Relaxed structures from a DFT study of the O vacancy at the threading edge (a-type) dislocation in ZnO (P63mc)

They can include metastable forms and reference structures, such as a clean host or a free molecule. Learned potentials proposed many of the starting structures, and made any amorphous part.

The defect in the dipole's cell (O339Zn340, charge +1, net moment 0.8 μB), relaxed in r2SCAN:
679
Lattice="27.3351 0 0 1.646 28.0585 -0.0001 0 0 10.4225" pbc="T T T"
Zn 22.865 0.183 -0.001
Zn 19.491 0.265 0.001
Zn 23.028 16.953 0.005
Zn 1.606 17.361 0.002
Zn 17.06 17.54 0.001
Zn 21.845 20.117 0.049
Zn 18.744 20.347 0.023
Zn 15.638 20.472 0.008
Zn 28.08 22.935 0
Zn 17.498 23.155 0.016
Zn 14.189 23.264 0.001
Zn 22.833 25.521 0.022
Zn 26.218 25.528 0.008
Zn 19.356 25.764 0.013
Zn 15.942 25.929 0.002
Zn 27.179 20.182 0.052
Zn 24.619 22.744 0.072
Zn 20.698 23.057 0.134
O 3.525 8.665 1.95
O 15.178 8.843 1.947
O 6.555 8.91 1.938
O 12.323 9.212 1.933
O 9.389 9.29 1.917
O 4.814 11.731 1.946
O 7.768 12.024 1.932
O 13.949 11.961 1.94
O 10.879 12.126 1.938
O 24.523 14.064 1.95
O 6.201 14.801 1.948
O 9.299 14.932 1.948
O 12.439 14.915 1.95
O 22.865 0.147 1.989
O 19.491 0.223 1.993
O 26.247 0.186 1.984
O 2.358 0.343 1.977
O 16.063 0.423 1.988
O 5.812 0.534 1.976
O 12.633 0.63 1.986
O 9.238 0.669 1.982
O 0.606 2.939 1.971
O 21.189 2.899 1.976
O 24.554 2.874 1.973
O 17.808 3.014 1.977
O 4.04 3.095 1.969
O 14.379 3.229 1.98
O 7.495 3.313 1.976
O 10.935 3.461 1.992
O 22.891 5.618 1.965
O 26.223 5.629 1.963
O 2.243 5.725 1.96
O 19.56 5.691 1.966
O 16.2 5.848 1.966
O 5.645 5.914 1.96
O 12.764 6.132 1.977
O 9.116 6.235 1.979
O 24.543 8.417 1.956
O 21.359 8.466 1.957
O 27.728 8.486 1.953
O 18.225 8.623 1.955
O 22.978 11.266 1.954
O 26.084 11.277 1.953
O 19.911 11.433 1.955
O 1.809 11.47 1.951
O 16.903 11.682 1.951
O 21.49 14.221 1.954
O 27.546 14.258 1.951
O 18.508 14.528 1.958
O 3.197 14.563 1.957
O 15.507 14.755 1.952
O 23.062 16.98 1.968
O 25.957 17.024 1.955
O 1.566 17.391 1.974
O 20.129 17.369 1.962
O 4.604 17.596 1.96
O 17.096 17.566 1.967
O 7.711 17.726 1.956
O 14.012 17.707 1.96
O 10.866 17.763 1.957
O 22.014 20.156 2.009
O 27.017 20.163 2.021
O 2.868 20.368 1.967
O 18.825 20.362 1.988
O 6.041 20.481 1.964
O 9.255 20.545 1.963
O 12.476 20.543 1.967
O 15.676 20.475 1.975
O 20.981 22.893 2.034
O 28.054 22.898 1.996
O 4.157 23.111 1.98
O 17.566 23.125 1.998
O 7.531 23.236 1.973
O 14.21 23.246 1.981
O 10.874 23.283 1.974
O 22.827 25.474 2.018
O 26.199 25.47 2.005
O 2.326 25.657 1.987
O 19.391 25.686 2.001
O 5.776 25.847 1.978
O 15.959 25.898 1.991
O 9.188 25.974 1.977
O 12.571 25.992 1.982
O 24.531 22.621 2.073
Zn 22.867 2.039 2.596
Zn 19.473 2.12 2.597
Zn 26.262 2.078 2.593
Zn 2.36 2.23 2.59
Zn 16.045 2.318 2.595
Zn 5.815 2.422 2.59
Zn 12.607 2.53 2.595
Zn 9.244 2.565 2.593
Zn 0.587 4.816 2.587
Zn 21.209 4.777 2.592
Zn 24.56 4.751 2.591
Zn 17.846 4.894 2.59
Zn 3.985 4.97 2.584
Zn 14.429 5.107 2.591
Zn 7.437 5.189 2.59
Zn 10.929 5.367 2.595
Zn 19.744 7.549 2.594
Zn 22.937 7.481 2.594
Zn 26.156 7.492 2.592
Zn 2.016 7.579 2.589
Zn 5.133 7.727 2.584
Zn 16.622 7.68 2.59
Zn 8.128 7.93 2.583
Zn 13.599 7.865 2.588
Zn 21.39 10.315 2.597
Zn 24.535 10.265 2.597
Zn 27.679 10.334 2.594
Zn 3.409 10.515 2.587
Zn 18.316 10.475 2.592
Zn 15.314 10.695 2.582
Zn 6.408 10.756 2.576
Zn 12.364 11.046 2.595
Zn 9.35 11.111 2.588
Zn 22.954 13.095 2.603
Zn 26.1 13.106 2.603
Zn 1.818 13.313 2.59
Zn 19.885 13.275 2.593
Zn 16.911 13.537 2.586
Zn 4.798 13.584 2.584
Zn 13.916 13.802 2.591
Zn 7.794 13.861 2.589
Zn 10.863 13.96 2.595
Zn 24.529 15.856 2.611
Zn 21.426 16.039 2.588
Zn 27.59 16.076 2.59
Zn 3.186 16.415 2.6
Zn 18.516 16.382 2.599
Zn 6.208 16.649 2.593
Zn 15.496 16.603 2.596
Zn 9.3 16.78 2.595
Zn 12.419 16.762 2.597
Zn 1.437 19.247 2.595
Zn 20.254 19.221 2.592
Zn 17.192 19.418 2.607
Zn 4.505 19.452 2.594
Zn 7.668 19.583 2.593
Zn 10.863 19.621 2.595
Zn 14.049 19.563 2.598
Zn 22.677 21.959 2.636
Zn 26.398 21.977 2.648
Zn 2.503 22.211 2.598
Zn 5.879 22.344 2.591
Zn 15.845 22.333 2.607
Zn 9.213 22.412 2.592
Zn 12.528 22.408 2.597
Zn 24.518 24.595 2.624
Zn 21.057 24.813 2.647
Zn 27.984 24.793 2.601
Zn 4.102 24.989 2.597
Zn 17.615 25.009 2.614
Zn 7.514 25.113 2.593
Zn 14.236 25.123 2.603
Zn 10.881 25.158 2.597
Zn 22.81 27.395 2.608
Zn 26.21 27.382 2.604
Zn 2.321 27.55 2.596
Zn 19.374 27.591 2.609
Zn 5.777 27.732 2.592
Zn 15.943 27.79 2.601
Zn 9.2 27.86 2.593
Zn 12.569 27.877 2.599
Zn 22.996 18.7 2.69
Zn 26.025 18.727 2.718
Zn 19.182 22.186 2.661
Zn 10.829 8.373 2.759
O 5.123 7.729 4.546
O 8.105 7.926 4.535
O 13.602 7.862 4.547
O 15.304 10.69 4.55
O 6.413 10.757 4.543
O 12.339 10.988 4.545
O 9.366 11.066 4.534
O 7.81 13.841 4.547
O 10.86 13.934 4.549
O 21.429 16.063 4.546
O 19.473 2.135 4.586
O 22.866 2.055 4.585
O 26.261 2.099 4.581
O 2.357 2.254 4.576
O 16.047 2.332 4.586
O 5.814 2.441 4.579
O 12.613 2.528 4.589
O 9.242 2.565 4.587
O 0.583 4.837 4.568
O 21.211 4.793 4.573
O 24.558 4.769 4.571
O 17.85 4.909 4.573
O 3.98 4.99 4.567
O 14.43 5.12 4.579
O 7.441 5.206 4.577
O 10.94 5.327 4.595
O 22.938 7.495 4.562
O 26.151 7.506 4.559
O 2.008 7.588 4.554
O 19.748 7.557 4.56
O 16.625 7.682 4.553
O 10.809 8.059 4.598
O 21.389 10.324 4.56
O 24.533 10.281 4.56
O 27.677 10.342 4.557
O 3.413 10.511 4.552
O 18.31 10.471 4.556
O 22.953 13.119 4.562
O 26.1 13.129 4.562
O 1.828 13.31 4.555
O 19.877 13.275 4.556
O 16.894 13.524 4.556
O 4.812 13.574 4.553
O 13.896 13.777 4.552
O 24.53 15.908 4.556
O 27.594 16.094 4.55
O 3.197 16.401 4.569
O 18.502 16.366 4.569
O 6.221 16.635 4.559
O 15.483 16.587 4.564
O 12.413 16.747 4.56
O 9.306 16.767 4.559
O 23.104 18.818 4.59
O 25.92 18.838 4.616
O 1.446 19.22 4.561
O 20.243 19.193 4.556
O 4.515 19.438 4.568
O 17.189 19.405 4.58
O 7.673 19.576 4.566
O 10.865 19.616 4.568
O 14.049 19.554 4.572
O 2.492 22.194 4.598
O 19.229 22.18 4.644
O 5.874 22.346 4.581
O 15.862 22.333 4.595
O 9.213 22.416 4.577
O 12.535 22.411 4.581
O 24.514 24.598 4.624
O 21.058 24.796 4.634
O 27.976 24.805 4.598
O 4.093 25.001 4.588
O 17.627 25.01 4.605
O 7.51 25.126 4.582
O 14.243 25.13 4.591
O 10.883 25.167 4.583
O 22.807 27.404 4.604
O 26.209 27.398 4.599
O 2.318 27.572 4.587
O 19.376 27.599 4.601
O 5.774 27.752 4.582
O 15.948 27.797 4.593
O 9.199 27.872 4.583
O 12.572 27.885 4.588
O 22.675 21.909 4.652
O 26.379 21.926 4.654
Zn 12.729 6.15 5.149
Zn 9.177 6.29 5.134
Zn 22.866 0.183 5.211
Zn 26.252 0.222 5.203
Zn 19.488 0.258 5.21
Zn 2.363 0.379 5.198
Zn 16.055 0.454 5.205
Zn 5.815 0.562 5.196
Zn 12.629 0.645 5.201
Zn 9.236 0.682 5.198
Zn 21.188 2.924 5.199
Zn 24.556 2.9 5.197
Zn 0.609 2.966 5.191
Zn 17.804 3.039 5.195
Zn 4.044 3.122 5.187
Zn 7.501 3.34 5.185
Zn 14.373 3.251 5.19
Zn 10.932 3.446 5.191
Zn 22.89 5.63 5.19
Zn 26.225 5.641 5.187
Zn 2.252 5.734 5.176
Zn 19.555 5.7 5.185
Zn 5.669 5.921 5.157
Zn 16.184 5.855 5.17
Zn 24.543 8.418 5.195
Zn 21.359 8.463 5.195
Zn 27.728 8.48 5.191
Zn 18.224 8.611 5.191
Zn 3.524 8.65 5.186
Zn 15.181 8.831 5.186
Zn 6.54 8.903 5.18
Zn 12.295 9.16 5.201
Zn 9.387 9.252 5.187
Zn 22.973 11.261 5.205
Zn 26.089 11.271 5.203
Zn 19.898 11.418 5.198
Zn 1.822 11.451 5.195
Zn 4.822 11.713 5.187
Zn 16.89 11.662 5.191
Zn 13.928 11.931 5.189
Zn 7.781 12.002 5.185
Zn 10.876 12.104 5.195
Zn 24.523 14.059 5.221
Zn 21.462 14.207 5.204
Zn 27.576 14.238 5.206
Zn 3.225 14.536 5.195
Zn 18.476 14.499 5.196
Zn 15.481 14.73 5.197
Zn 6.222 14.782 5.194
Zn 9.305 14.92 5.197
Zn 12.427 14.9 5.199
Zn 23.019 16.932 5.204
Zn 26.011 16.956 5.24
Zn 20.078 17.336 5.219
Zn 1.618 17.364 5.215
Zn 17.063 17.544 5.21
Zn 4.637 17.582 5.206
Zn 7.725 17.72 5.203
Zn 13.995 17.698 5.207
Zn 10.865 17.76 5.203
Zn 21.784 20.188 5.21
Zn 27.242 20.207 5.23
Zn 18.779 20.335 5.232
Zn 2.92 20.362 5.217
Zn 6.06 20.487 5.206
Zn 12.47 20.547 5.207
Zn 15.655 20.473 5.215
Zn 9.259 20.552 5.204
Zn 24.537 22.714 5.239
Zn 28.083 22.955 5.239
Zn 4.165 23.135 5.212
Zn 17.554 23.146 5.235
Zn 7.533 23.256 5.205
Zn 10.873 23.298 5.205
Zn 14.207 23.261 5.212
Zn 22.833 25.526 5.236
Zn 26.211 25.517 5.224
Zn 2.334 25.698 5.21
Zn 19.376 25.726 5.232
Zn 5.78 25.876 5.203
Zn 15.952 25.92 5.214
Zn 9.189 25.995 5.202
Zn 12.568 26.01 5.205
Zn 20.989 22.94 5.274
Zn 24.5 19.691 5.565
O 6.556 8.908 7.148
O 12.322 9.21 7.144
O 9.389 9.288 7.128
O 7.77 12.021 7.143
O 10.879 12.124 7.149
O 23.017 16.915 7.138
O 19.492 0.23 7.203
O 22.865 0.157 7.201
O 26.249 0.193 7.195
O 2.36 0.347 7.188
O 16.062 0.426 7.198
O 5.813 0.535 7.187
O 12.633 0.631 7.198
O 9.238 0.669 7.194
O 0.607 2.942 7.181
O 21.189 2.904 7.187
O 24.555 2.878 7.185
O 17.808 3.017 7.188
O 4.04 3.096 7.18
O 14.379 3.23 7.19
O 7.495 3.313 7.187
O 10.934 3.461 7.203
O 22.891 5.62 7.176
O 26.223 5.631 7.174
O 2.244 5.726 7.171
O 19.56 5.692 7.177
O 16.199 5.848 7.177
O 5.646 5.913 7.171
O 12.764 6.131 7.188
O 9.116 6.234 7.19
O 24.543 8.42 7.167
O 21.36 8.467 7.168
O 27.728 8.487 7.165
O 18.223 8.62 7.165
O 3.527 8.663 7.161
O 15.177 8.841 7.158
O 22.979 11.27 7.165
O 26.085 11.282 7.164
O 19.907 11.426 7.164
O 1.813 11.465 7.163
O 4.816 11.726 7.157
O 16.9 11.677 7.162
O 13.947 11.959 7.15
O 24.524 14.08 7.169
O 21.473 14.209 7.162
O 27.561 14.251 7.166
O 18.497 14.516 7.168
O 3.206 14.552 7.166
O 6.206 14.797 7.158
O 15.502 14.75 7.162
O 9.3 14.931 7.158
O 12.437 14.913 7.16
O 26.001 16.974 7.177
O 1.595 17.378 7.186
O 20.098 17.354 7.19
O 4.622 17.591 7.171
O 17.078 17.56 7.176
O 7.718 17.725 7.167
O 14.004 17.706 7.171
O 10.865 17.764 7.168
O 21.772 20.16 7.162
O 27.235 20.183 7.184
O 2.926 20.364 7.18
O 18.762 20.354 7.194
O 6.063 20.485 7.172
O 9.26 20.548 7.172
O 12.469 20.546 7.175
O 15.65 20.476 7.181
O 24.55 22.689 7.226
O 28.068 22.922 7.218
O 4.161 23.114 7.192
O 17.567 23.127 7.214
O 7.532 23.239 7.184
O 14.21 23.249 7.192
O 10.874 23.285 7.184
O 22.833 25.494 7.233
O 26.205 25.489 7.219
O 2.327 25.665 7.199
O 19.393 25.69 7.224
O 5.776 25.848 7.189
O 15.96 25.899 7.203
O 9.189 25.975 7.188
O 12.571 25.993 7.193
O 21.021 22.895 7.269
O 24.481 19.834 7.429
Zn 22.866 2.046 7.807
Zn 19.473 2.125 7.807
Zn 26.263 2.083 7.804
Zn 2.36 2.232 7.801
Zn 16.045 2.32 7.805
Zn 5.815 2.423 7.801
Zn 12.607 2.53 7.805
Zn 9.244 2.565 7.804
Zn 0.587 4.819 7.799
Zn 21.209 4.78 7.803
Zn 24.56 4.754 7.802
Zn 17.846 4.896 7.801
Zn 3.985 4.971 7.795
Zn 14.429 5.107 7.802
Zn 7.437 5.189 7.801
Zn 10.929 5.367 7.806
Zn 19.744 7.55 7.805
Zn 22.938 7.484 7.805
Zn 26.155 7.494 7.803
Zn 2.015 7.58 7.8
Zn 5.133 7.726 7.796
Zn 16.621 7.678 7.801
Zn 8.128 7.929 7.794
Zn 13.599 7.863 7.8
Zn 21.391 10.317 7.808
Zn 24.536 10.27 7.808
Zn 27.677 10.335 7.806
Zn 3.412 10.512 7.8
Zn 18.313 10.47 7.803
Zn 15.311 10.692 7.793
Zn 6.41 10.753 7.788
Zn 12.363 11.043 7.806
Zn 9.351 11.109 7.799
Zn 22.954 13.104 7.81
Zn 26.099 13.115 7.81
Zn 1.828 13.305 7.806
Zn 19.875 13.266 7.806
Zn 16.902 13.53 7.799
Zn 4.806 13.577 7.796
Zn 13.911 13.799 7.802
Zn 7.798 13.857 7.8
Zn 10.862 13.957 7.807
Zn 24.518 15.888 7.839
Zn 21.407 16.025 7.825
Zn 27.618 16.067 7.835
Zn 3.208 16.403 7.807
Zn 18.489 16.367 7.81
Zn 6.221 16.643 7.806
Zn 15.482 16.597 7.808
Zn 9.304 16.777 7.807
Zn 12.414 16.758 7.808
Zn 22.882 18.69 7.789
Zn 26.098 18.755 7.829
Zn 1.507 19.231 7.847
Zn 4.543 19.445 7.81
Zn 17.153 19.412 7.82
Zn 7.681 19.582 7.806
Zn 10.862 19.62 7.807
Zn 14.034 19.561 7.811
Zn 22.718 21.864 7.755
Zn 26.396 21.928 7.774
Zn 2.503 22.199 7.798
Zn 19.221 22.181 7.79
Zn 5.88 22.345 7.8
Zn 15.849 22.332 7.807
Zn 9.214 22.414 7.802
Zn 12.529 22.41 7.805
Zn 24.522 24.596 7.829
Zn 21.065 24.794 7.826
Zn 27.982 24.804 7.821
Zn 4.1 24.991 7.807
Zn 17.618 25.008 7.823
Zn 7.514 25.115 7.804
Zn 14.237 25.123 7.813
Zn 10.882 25.159 7.808
Zn 22.81 27.403 7.821
Zn 26.211 27.394 7.813
Zn 2.322 27.555 7.808
Zn 19.376 27.595 7.81
Zn 5.777 27.734 7.803
Zn 15.943 27.791 7.81
Zn 9.2 27.861 7.804
Zn 12.57 27.878 7.809
Zn 20.177 19.209 7.853
Zn 10.829 8.37 7.971
Zn 24.409 20.115 9.521
O 8.104 7.926 9.746
O 9.365 11.066 9.746
O 23.012 18.732 9.742
O 23.096 21.594 9.75
O 19.475 2.139 9.798
O 22.865 2.056 9.797
O 26.262 2.101 9.792
O 2.357 2.254 9.788
O 16.046 2.339 9.796
O 5.814 2.442 9.79
O 12.612 2.531 9.801
O 9.241 2.566 9.798
O 0.584 4.838 9.78
O 21.212 4.794 9.784
O 24.559 4.769 9.783
O 17.85 4.911 9.785
O 3.981 4.99 9.778
O 14.429 5.123 9.79
O 7.441 5.207 9.789
O 10.939 5.328 9.806
O 22.938 7.494 9.773
O 26.152 7.505 9.771
O 2.009 7.589 9.765
O 19.748 7.557 9.771
O 5.122 7.73 9.758
O 16.625 7.682 9.765
O 13.601 7.863 9.758
O 10.809 8.06 9.809
O 21.388 10.321 9.771
O 24.535 10.277 9.771
O 27.678 10.342 9.768
O 3.409 10.515 9.765
O 18.309 10.469 9.768
O 15.303 10.69 9.762
O 6.411 10.758 9.754
O 12.339 10.989 9.757
O 22.954 13.11 9.77
O 26.101 13.124 9.769
O 1.815 13.321 9.772
O 19.873 13.269 9.77
O 16.895 13.525 9.77
O 4.808 13.575 9.766
O 7.808 13.841 9.759
O 13.895 13.777 9.764
O 10.858 13.934 9.761
O 24.527 15.903 9.785
O 21.431 16.045 9.783
O 27.549 16.124 9.793
O 3.186 16.401 9.779
O 18.5 16.368 9.782
O 6.216 16.634 9.773
O 15.48 16.585 9.777
O 12.409 16.745 9.772
O 9.302 16.766 9.771
O 25.879 18.905 9.794
O 1.428 19.23 9.822
O 20.226 19.226 9.83
O 4.511 19.436 9.787
O 17.169 19.402 9.796
O 7.67 19.575 9.78
O 10.859 19.614 9.78
O 14.038 19.551 9.785
O 26.391 21.912 9.816
O 2.5 22.198 9.802
O 19.158 22.177 9.806
O 5.874 22.345 9.792
O 15.833 22.328 9.8
O 9.21 22.415 9.788
O 12.524 22.409 9.791
O 24.52 24.602 9.849
O 21.052 24.797 9.837
O 27.977 24.801 9.82
O 4.096 25.003 9.799
O 17.619 25.017 9.819
O 7.51 25.126 9.793
O 14.239 25.132 9.801
O 10.881 25.168 9.794
O 22.804 27.4 9.82
O 26.211 27.405 9.81
O 2.318 27.572 9.799
O 19.375 27.619 9.806
O 5.774 27.753 9.793
O 15.947 27.802 9.803
O 9.198 27.873 9.794
O 12.57 27.887 9.799
Zn 9.176 6.291 10.345
Zn 26.254 0.225 10.415
Zn 2.364 0.379 10.409
Zn 16.05 0.464 10.417
Zn 5.815 0.563 10.407
Zn 12.626 0.648 10.413
Zn 9.235 0.684 10.41
Zn 21.19 2.927 10.411
Zn 24.556 2.9 10.409
Zn 0.61 2.967 10.403
Zn 17.804 3.042 10.406
Zn 4.044 3.122 10.398
Zn 7.501 3.341 10.397
Zn 14.371 3.254 10.402
Zn 10.931 3.447 10.403
Zn 22.891 5.63 10.402
Zn 26.226 5.64 10.398
Zn 2.253 5.734 10.387
Zn 19.555 5.7 10.397
Zn 5.669 5.923 10.369
Zn 16.184 5.855 10.382
Zn 12.728 6.152 10.361
Zn 24.544 8.415 10.406
Zn 21.359 8.461 10.407
Zn 27.729 8.48 10.402
Zn 18.223 8.609 10.403
Zn 3.523 8.653 10.397
Zn 15.181 8.831 10.398
Zn 6.54 8.903 10.392
Zn 12.294 9.16 10.413
Zn 9.386 9.252 10.399
Zn 22.975 11.256 10.414
Zn 26.089 11.27 10.413
Zn 19.897 11.413 10.41
Zn 1.817 11.459 10.405
Zn 4.821 11.714 10.4
Zn 16.89 11.662 10.402
Zn 13.928 11.931 10.402
Zn 7.78 12.002 10.397
Zn 10.875 12.104 10.408
Zn 24.525 14.057 10.419
Zn 21.464 14.193 10.415
Zn 27.558 14.258 10.411
Zn 3.222 14.537 10.409
Zn 18.479 14.5 10.408
Zn 15.48 14.729 10.409
Zn 6.22 14.781 10.407
Zn 9.303 14.919 10.41
Zn 12.426 14.899 10.411
Zn 25.954 17.065 10.413
Zn 20.086 17.338 10.409
Zn 4.629 17.578 10.418
Zn 7.721 17.719 10.415
Zn 13.991 17.695 10.419
Zn 10.861 17.758 10.416
Zn 2.918 20.371 10.421
Zn 6.058 20.488 10.42
Zn 12.462 20.547 10.421
Zn 9.255 20.552 10.418
Zn 4.166 23.137 10.42
Zn 7.532 23.256 10.415
Zn 10.867 23.299 10.416
Zn 2.335 25.697 10.421
Zn 5.781 25.878 10.414
Zn 9.188 25.997 10.413
Zn 12.564 26.013 10.417
